Calculated properties

According to DFT-HSE06, interstitial Li in Dy2O3 (space group Ia-3, no. 206) (remark: further charges may be stable) has a ZPL for capture of a valence-band hole (initial charge state 0) of 5.03 eV, a relaxation energy for hole capture in charge state 0 of 1.22 eV, an average vibrational quantum for hole capture by a center of charge 0 of 48 meV, a lower bound on the Huang–Rhys factor S for hole capture in charge state 0 of 25.6, a classical hole capture barrier from the configuration coordinate diagram (initial charge 0) of 2.98 eV and an E_em (radiative h⁺ capture, initial charge 0) of 3.81 eV.